Task: estimate the PET-MAD-S 1.6 (machine-learned potential) result for Pb3GeS2SeTe (space group I4mm).
Answer: ΔH_f -0.5 eV atom⁻¹

Q: What does DFT (PBEsol) give for Y2Ga2Ge2N (space group I4/mmm, no. 139) (at 7.5 GPa)?
A: The DOS within ~0.2 eV of E_F is 0.414 states/eV per atom.

Task: estimate the DFT (PBEsol) result for Hf4Nb4Mo intermetallic (space group I4/mmm, no. 139) (on the lattice of Ta4Nb4Mo).
Answer: DOS within ~0.2 eV of E_F 1.379 states/eV per atom

Q: What does MACE-MPA-0 (machine-learned potential) give for hafnium germanate (HfGeO4) (space group Cmmm, no. 65) (-2.4% biaxial strain in the (100) plane)?
A: The strain energy E_s is 19.80 meV per atom and the direction-averaged in-plane stress σ_ip (positive for tension) is -12.37 GPa.

Q: What does DFT (PBEsol) give for Ca2Pd6Ga intermetallic (space group C2/m, no. 12) (+2% uniaxial strain along [100])?
A: The volume per atom is 18 Å³/atom.

Task: estimate the HSE06 hybrid DFT result for Hf5TaAg2 (space group P-4m2).
Answer: DOS within ~0.2 eV of E_F 0.688 states/eV per atom

Task: estimate the DFT (PBEsol) result for the sodium cadmium indium sulfide NaCd2InS4 (space group I-42m, no. 121) (remark: without LO-TO splitting).
Answer: maximum zone-center phonon frequency (no LO-TO splitting) 311 cm^-1

Task: estimate the HSE03 result for FeCu3 intermetallic (space group I4/mmm, no. 139) (on the lattice of FeIr3).
Answer: DOS within ~0.2 eV of E_F 0.243 states/eV per atom, spin polarization ratio near the Fermi energy 5.14 % and maximum site-projected spin moment 3.557 μ_B

Task: estimate the rSCAN result for the iron cobalt nickel boride Fe4Co3NiB4 (space group Amm2, no. 38).
Answer: theoretical band-gap energy 0.0 eV

Task: estimate the SevenNet-l3i5 (machine-learned potential) result for LiAgHgSiTe4 (space group Pc).
Answer: G_VRH 10.76 GPa, Young's modulus (Voigt–Reuss–Hill average) 28.64 GPa, Poisson's ratio from the Hill-averaged bulk and shear moduli 0.331, longitudinal sound velocity v_l (polycrystalline) 2.768 km s⁻¹, speed of sound (shear waves, polycrystal) 1.393 km s⁻¹ and Debye temperature derived from elastic moduli 146.5 K

Q: What does SCAN give for hcp copper?
A: The DOS within ~0.2 eV of E_F is 0.313 states/eV per atom and the ⟨v_F⟩ is 9.979 10⁵ m/s.

Task: estimate the HSE12 result for IrCo6Ti5 intermetallic (space group Cmmm, no. 65) (on the lattice of IrCo6Ni5).
Answer: DOS within ~0.4 eV of E_F 0.514 states/eV per atom